[r2SCAN+rVV10] orthorhombic tetraindium tritelluride in #58: shear modulus = 17.6 GPa, Young's modulus = 44.3 GPa, Poisson ratio = 0.26, density = 6.22 g/cm³, hydrostatic bulk modulus = 29.6 GPa, universal anisotropy index = 1.2
[r2SCAN meta-GGA] rhombohedral BiRh4Mg3 in #166: shear modulus = 73.4 GPa, Young's modulus = 187 GPa, Poisson ratio = 0.27, density = 9.18 g/cm³, hydrostatic bulk modulus = 138 GPa, universal anisotropy index = 0.09
[r2SCAN meta-GGA] monoclinic Mo4Nb in #12: shear modulus = 112 GPa, Young's modulus = 292 GPa, Poisson ratio = 0.31, density = 9.87 g/cm³, hydrostatic bulk modulus = 253 GPa, universal anisotropy index = 0.36
[r2SCAN meta-GGA] YZrGe in I4/mmm: shear modulus = 43.4 GPa, Young's modulus = 110 GPa, Poisson ratio = 0.27, density = 6.09 g/cm³, hydrostatic bulk modulus = 77.9 GPa, universal anisotropy index = 0.68
[r2SCAN meta-GGA] tetragonal MnBa2Se2F2 in #115: shear modulus = 25.7 GPa, Young's modulus = 65.8 GPa, Poisson ratio = 0.28, density = 5.17 g/cm³, hydrostatic bulk modulus = 49.5 GPa, universal anisotropy index = 0.73
[r2SCAN meta-GGA] monoclinic Ti2Hf2C3 in #12: shear modulus = 151 GPa, Young's modulus = 359 GPa, Poisson ratio = 0.19, density = 8.91 g/cm³, hydrostatic bulk modulus = 194 GPa, universal anisotropy index = 0.11
[r2SCAN+rVV10] triclinic YPSe2S2 in #2: shear modulus = 12.3 GPa, Young's modulus = 31.0 GPa, Poisson ratio = 0.26, density = 3.71 g/cm³, hydrostatic bulk modulus = 18.0 GPa, universal anisotropy index = 3.0
[r2SCAN+rVV10] C14H10CdN6S2 in P-1: shear modulus = 8.7 GPa, Young's modulus = 22.0 GPa, Poisson ratio = 0.26, density = 1.93 g/cm³, hydrostatic bulk modulus = 13.2 GPa, universal anisotropy index = 2.8